DFT results

Ag4Cu5(001) surface (P-1, triclinic), 5.8 Å thick film
functional: GGA-PBEsol
calculated band gap: 0.00 eV

ordered Sr0.5Ca0.5O(110) surface (P4/mmm, tetragonal), 12.4 Å thick film
functional: HSE06 hybrid DFT
mean distance to the nearest neighbour: 2.428 Å
distance between the film's outermost nuclei: 10.12 Å
shortest distance between two atoms: 2.316 Å

LuPtAl (Pnma, orthorhombic)
functional: MACE-MPA-0 (machine-learned potential)
volume: 19.0 Å³ per atom

ordered In0.2Al0.8As0.2P0.2Sb0.6 (Cm, monoclinic)
functional: PET-MAD-S 1.6+D3(BJ) (machine-learned potential)
shear modulus (Hill average): 31.06 GPa
Young's modulus (Hill average): 79.15 GPa
highest zone-centre vibration of the computed cell: 398.5 cm⁻¹
energy of mixing from InAl4As2Sb3 and InAl4P2Sb3 in the Cm structure: 0.415 meV/atom
Poisson's ratio (Hill average): 0.274
Vickers hardness (empirical estimate): 4.691 GPa

FePd2Cu (P4/mmm)
functional: r2SCAN meta-GGA
magnetic moment: 0.94 μB per atom

Li2EuGeS4 (I-42m)
functional: PET-OMat-S (machine-learned potential)
formation energy: -1.24 eV per atom

Na2TaVSe4 (P-6m2), (11-20) surface, 6.9 Å film
functional: r2SCAN meta-GGA
mean distance to the nearest neighbour: 2.566 Å
distance between the film's outermost nuclei: 5.893 Å
shortest distance between two atoms: 2.288 Å

Ca2Ag(110) surface (Pnma, orthorhombic), 7.1 Å thick film
functional: MVS
density of states within about 0.2 eV of the Fermi level: 0.830 states/eV per atom

In2Ga2Al2PN5 (C2, monoclinic)
functional: PET-OMat-S (machine-learned potential)
bulk modulus: 133 GPa

La3Y5Bi4As2Te2 (Cm, monoclinic)
functional: HSE06 hybrid DFT
density of states within about 0.4 eV of the Fermi level: 0.278 states/eV per atom
energy of mixing from La4Bi2AsTe and Y4Bi2AsTe in the P2/m structure: 23.18 meV/atom

Sn3As2Se6 (P-3, trigonal), Ag substituting for Sn (6-fold site), 1/9 substitution
functional: HSE06 hybrid DFT
remark: doubtful: it includes the strain energy of another functional's geometry
substitution energy: 0.46 eV

BaFe2C2 (I4/mmm, tetragonal), neutral missing Ba atom, 25-atom supercell
functional: r2SCAN meta-GGA
density of states within about 0.4 eV of the Fermi level: 0.673 states/eV per atom

ordered Ge3.5Si3.5C (P1, triclinic), N substituting for C (next to 4 Si), 1/4 substitution
functional: HSE06 hybrid DFT
calculated gap between filled and empty levels: 0.000 eV

Nb4Co3Rh (Fmm2, orthorhombic)
functional: HSE12s+SOC
remark: doubtful: the cells may be in different spin or electronic states, so their differences needn't come from the stated change
density of states within about 0.4 eV of the Fermi level: 0.694 states/eV per atom

Rh2AgZn3 (P4/mmm, tetragonal), neutral antisite Ag on the Rh sublattice, 24-atom supercell
functional: GGA-PBEsol
density of states within about 0.4 eV of the Fermi level: 0.286 states/eV per atom

ordered GeSe0.5Te0.5(11-20) surface (R3m, rhombohedral), 4.1 Å thick film
functional: r2SCAN meta-GGA
calculated band gap: 1.03 eV